Simulation summary

According to ωB97M-V/SMD//B3LYP-D4 with no outer waters, aqueous [SbF5(OH)]⁻ (octahedral, singlet) has a Sb charge in Knizia's intrinsic atomic orbital scheme of 2.63 e, an average IAO charge per F ligand of -0.63 e, a q_IAO(OH ligand) of -0.48 e and a q_IAO(most positive H) of 0.419 e.
According to r²SCAN on r²SCAN+rVV10 geometries, reacted EtI (split into C2H5 (on Ru) and I (on Ru)) on bare Ru(0001) slab (coverage 0.99 per nm²) (remark: other products may be lower) has a work function (WF) of the surface with the adsorbed species of 4.27 eV.
At the B2GP-PLYP-D3(BJ)//ωB97X-D3(BJ) level, gaseous BMe3(OH2) (name: aquatrimethylboron) (remark: not checked against measurements; the ion is at best metastable; a dipole-bound anion wouldn't show in this basis) shows an adiabatic electron affinity EA_ad (anion fragments into a weakly bound complex) of -0.59 eV.
At the r2SCAN level, a Ga atom (neighbours O at 1.85, 1.86, 1.88 and 1.90 Å; nearest metal Zn at 2.83 Å; 4.6 Å from the defect) at an O vacancy (charge +1; the missing O was bonded to 1 In and 2 Ga; nearest metals In at 2.1 Å, Ga at 2.1 Å, Ga at 2.8 Å, Ga at 3.2 Å and Ga at 3.3 Å) in amorphous oxide with a metal composition of In:Ga:Zn = 1:3:2 (remark: a learned potential made the glass; it may ionize in a larger cell; this form is never the stable one in HSE06) shows a s-projected atomic spin population (PAW sphere) of 0.009 electrons, a p-orbital spin population in the atom's PAW sphere of 0.006 electrons and a n_d↑ − n_d↓ in the atom's PAW sphere of 0.002 electrons.
At the LAK on r²SCAN geometries level, a Ga atom (bonded to 4 O; 3.90 Å from the defect) at interstitial H (charge -1; as a hydroxyl; nearest metals Ga at 2.5 Å, Ga at 2.5 Å, Zn at 2.9 Å, Ga at 3.0 Å and Ga at 3.2 Å) in amorphous Ga-Zn oxide (Ga:Zn = 2:1) (remark: such values missed their lab check; a learned potential made the glass; metals trap two of the electrons, and in HSE06 such forms are almost never as stable as charge +1; includes a lasting rearrangement of the glass) shows a ⁷¹Ga QCC (C_Q) of 24.3 MHz.
According to LAK on r²SCAN geometries, an O atom (bonded to 4 Zn; 3.90 Å from the defect) at an O vacancy (charge 0; the missing O was bonded to 4 Zn; nearest metals Zn at 1.5 Å, Zn at 1.6 Å, Zn at 2.3 Å, Zn at 2.4 Å and Zn at 3.6 Å) in amorphous Ga-Zn oxide (Ga:Zn = 1:5) (remark: such values missed their lab check; a learned potential made the glass) has a nuclear quadrupole coupling constant C_Q of ¹⁷O of -1.75 MHz.
At the r2SCAN level, an O atom (bonded to 4 In; 3.61 Å from the defect) at interstitial H (charge +1; as a hydroxyl; nearest metals In at 2.6 Å, In at 2.7 Å, In at 2.7 Å, In at 3.0 Å and Ga at 3.0 Å) in indium gallium oxide (amorphous, 1 In per 1 Ga) (remark: such values missed their lab check; a learned potential made the glass; includes a lasting rearrangement of the glass) shows a nuclear quadrupole coupling constant C_Q of ¹⁷O of 2.67 MHz and a η_Q of 0.69.
At the rev-vdW-DF2//r²SCAN+rVV10 level, the reaction [C4H9O3P]H* + MoO2Cl2 → [C4H9O3P]MoO2Cl* + HCl at a full inhibitor layer of butylphosphonic acid (bound by BuPO3H2 + OH* → PC4H10O3* + H2O; 4.7 per nm²) on amorphous Ta2O5 with 4.7 OH per 100 Å² of surface (1.27 nm² cell) (remark: not checked against measurements; one patch of a glass that a learned potential made; the slab has a lower form) shows an apparent activation energy relative to the separated reactants of 0.86 eV, an activation energy E_a referenced to the adsorbed state of 1.26 eV, an E(adsorbed products) − E(separated reactants) of 0.80 eV and a reaction energy including product desorption, relative to the separated reactants of 0.43 eV.
At the r²SCAN+rVV10 level, HBr adsorbed on dehydrated a-SiO2 with strained, exposed Si sites and a free OH density of 1.4 nm⁻² (coverage 0.69 per nm², intact) (remark: this method missed its lab check; one small patch, and a learned potential made the glass; the surface is metastable, as it has a lower form) shows an electronic adsorption energy ΔE_ads, exothermic negative of -0.46 eV.
According to HISS, a Si dangling bond (backed by two N and one O) near the interface of Si4O5N2 on Si(001) (4.1 Å into the amorphous Si4O5N2 from interface 1, total charge 0, reaction: Si-H + HF → Si-F + H2) (remark: one path at one site in one model; an end point may not be fully relaxed; not checked against measurements) has an initial state (IS) energy with the noninteracting neutral passivated defect and HF gas molecule as the reference of -0.19 eV and a total-energy change from separated reactants to separated products of -1.14 eV.
At the DD-r²SCAN level, the O_i–H_i pair in 4H-silicon carbide (in its lowest form at each charge) (remark: not checked against measurements) shows an ε(-/+) − E_v of 2.55 eV, a rate of change with pressure of E_T − E_V for the (+1/-1) level of 4 meV/GPa and a rate of change with pressure of E_C − E_T for the (+1/-1) level of -1 meV/GPa.
At the r2SCAN level, tetragonal P42/nmc ZrO2 co-doped with Al on 12.5% of cation sites and F on 6.25% of anion sites (stress-free, one quasi-random Zr28Al4O60F4 cell) (remark: not checked against measurements; the tetragonal cell is distorted, and is tetragonal only on average) shows an orientationally averaged ε_∞ of 4.71.
According to HSE06 on r²SCAN+rVV10 geometries, HfO2:(Gd,Ta) in the polar Pca2₁ phase, on 12.5% and 12.5% of cation sites respectively (stress-free, one quasi-random Hf24Gd4Ta4O64 cell, uniform polarization reversal through the tetragonal structure) (remark: 4f levels left out) has a calculated electronic band gap (at the transition state) of 5.5 eV.
According to HSE06 on r²SCAN geometries, an O atom (bonded to 1 In, 2 Ga and 1 Zn; 2.89 Å from the defect) at an O vacancy (charge 0; the missing O was bonded to 1 Ga and 2 Zn; nearest metals Zn at 1.6 Å, Ga at 1.6 Å, Zn at 2.2 Å, Zn at 2.6 Å and Ga at 3.3 Å) in amorphous oxide with a metal composition of In:Ga:Zn = 1:3:6 (remark: such values missed their lab check; a learned potential made the glass) has a nuclear quadrupole coupling constant C_Q of ¹⁷O of 3.77 MHz.
At the r²SCAN-D4//ωB97X-D3(BJ) level, gaseous SnCl2(OtBu) (name: (tert-butoxo)dichlorotin) (remark: not checked against measurements; the ion is at best metastable) shows an adiabatic ionization energy (AIE) of 8.04 eV.
According to HSE06, interstitial oxygen in an amorphous HfO2 stack between TiN(001) electrodes (1.7 Å from the electrode's outer plane at interface 1, 8.6×10¹³ per cm²) (remark: one site in one model; the defect moves or rebonds away from this site) has a Bader charge transfer from defect to electrode, in electrons gained by the electrode of -0.96 and an atoms-in-molecules (AIM) net charge on the oxygen atom of -1.30 e.
According to r2SCAN, an O atom (bonded to 3 In and 1 Ga; to 2 In and 1 Ga without the defect; 2.86 Å from the defect) at interstitial H (charge -1; as H on metal; nearest metals In at 1.8 Å, In at 2.0 Å, Ga at 2.8 Å, Zn at 3.3 Å and Zn at 3.4 Å) in amorphous oxide with a metal composition of In:Ga:Zn = 4:2:3 (remark: such values missed their lab check; a learned potential made the glass; usually not the lowest form at this charge; includes a lasting rearrangement of the glass) has a nuclear quadrupole coupling constant C_Q of ¹⁷O of 3.14 MHz and a η_Q of 0.65.
At the PBEsol level, polar orthorhombic (Pca21) ZrO2 with Ge on 12.5% of the cation sites, with the dopants filling adjacent cation planes in turn, normal to the polar phase's a axis (stress-free, Zr28Ge4O64 cell, uniform polarization reversal with the polar and spacer layers swapping roles) (remark: the same calculation in r2SCAN+rVV10 missed its lab check; real films switch at far lower fields) shows an intrinsic E_c from the steepest slope of the path (forward) of 6.7 MV/cm and an intrinsic coercive field from max. dE/dP along the path, backward switching of 7.7 MV/cm.
At the r²SCAN+rVV10 level, a rutile TiO2/ZrO2 (001) superlattice (1 and 3 cation planes in turn, stress-free, space group Cmmm, the ideal rutile cell's axes a ≤ b) (remark: this method missed its lab check; undoped rutile TiO2 comes out much too soft) shows a soft phonon frequency for polarization along a of 162 cm⁻¹, a soft-mode frequency along the b axis of 162 cm⁻¹, a frequency of the soft mode polarized along c of 99 cm⁻¹, a soft-mode share of the a-axis lattice permittivity of 0.40, a Δε_soft/ε_ion along b of 0.40 and a soft-mode fraction of the ionic dielectric constant along c of 0.42.
According to HSE06 on r²SCAN geometries, an interstitial Sn impurity in carbon-doped silicon oxide (SiCOH) with 2 CH3 per 3 Si (charge 0, mean over cells' lowest sites) (remark: not checked against measurements; the glass is a bond-switching model) has a formation energy with μ_Sn set to the energy of an isolated Sn atom of -0.75 eV.
According to r²SCAN-D4//ωB97X-D3(BJ), the reaction In(NH2)3(g) + e⁻ → In(NH2)2⁺(g) + NH2⁻(g) + e⁻ (remark: not checked against measurements) has a thermochemical threshold at 0 K of 9.00 eV.
According to LDA on r²SCAN+rVV10 geometries, (001)-oriented polar orthorhombic Hf0.5Zr0.5O2 (space group Pca2_1) between short-circuited (110)-oriented tungsten electrodes (8 cation planes thick, ordered alloy, bcc W strained to fit the film, abrupt single-domain model, polarization counted from cubic fluorite, with 1/2 O added for each outermost cation at its top interface, polarized away from the top interface) (remark: not checked against measurements) has an E_⊥ in the film (normal to the film plane, negative if opposing P) of 1.0 MV/cm.
According to optB88-vdW//rev-vdW-DF2, cyclo[C(CH2CH3)CH2CH2CH2CH2CH] adsorbed on Mo(110) (remark: the same calculation in rev-vdW-DF2 missed its lab check) has an adsorbate binding energy (negative = attractive) of -1.52 eV and an E_f (vs. CH4(g), H2(g)) of 4.80 eV.
According to LAK on r²SCAN geometries, an O atom (bonded to 1 In, 1 Ga and 2 Zn; 3.69 Å from the defect) at interstitial H (charge +1; as a hydroxyl; nearest metals Ga at 2.5 Å, Zn at 2.6 Å, In at 2.7 Å, Zn at 2.8 Å and In at 3.0 Å) in amorphous oxide with a metal composition of In:Ga:Zn = 2:1:1 (remark: such values missed their lab check; a learned potential made the glass; includes a lasting rearrangement of the glass) has a nuclear quadrupole coupling constant C_Q of ¹⁷O of 3.78 MHz.